## Ba6 N1 P3 (space group R-3, rhombohedral)
r2SCAN+rVV10 shifted to the HSE06 gap results
calculated absorption onset relative to the band gap: 0.35 eV
photon energy at which the direct absorption coefficient reaches 10 μm⁻¹: 1.99 eV
α_dir(589 nm): 8.2 per μm
ideal PCE at 0.5 μm absorber thickness (direct transitions only): 23.7 %

## Cu1 K3 O3 (space group P-1, triclinic)
r2SCAN shifted to the HSE06 gap results
calculated absorption onset relative to the band gap: 0.06 eV
photon energy at which the direct absorption coefficient reaches 10 μm⁻¹: 2.75 eV
α_dir(589 nm): 0.00 per μm
ideal PCE at 0.5 μm absorber thickness (direct transitions only): 8.1 %

## As1 Mg2 P3 Si2 (space group C2, monoclinic)
r2SCAN shifted to the HSE06 gap results
calculated absorption onset relative to the band gap: 0.81 eV
photon energy at which the direct absorption coefficient reaches 10 μm⁻¹: 3.32 eV
α_dir(589 nm): 0.0052 per μm
ideal PCE at 0.5 μm absorber thickness (direct transitions only): 5.9 %

## UIBr3 (space group C2/m)
r2SCAN+rVV10 shifted to the HSE06 gap results
calculated absorption onset relative to the band gap: 0.08 eV
photon energy at which the direct absorption coefficient reaches 10 μm⁻¹: 3.65 eV
α_dir(589 nm): 0.00 per μm
ideal PCE at 0.5 μm absorber thickness (direct transitions only): 9.1 %